cleavage of SiH₂CH₃* into CH₃* and SiH₂* on IrSi(011) terminated by Si (axis convention b < a < c) by rev-vdW-DF2 → length of the breaking C-Si bond in the transition state 2.24 Å, transition-state imaginary-mode wavenumber with immobile slab atoms, sign dropped 215 cm⁻¹, net adsorbate charge at the transition state from Bader analysis 0.35 e, ZPE(TS) − ZPE(reactant state) -0.05 eV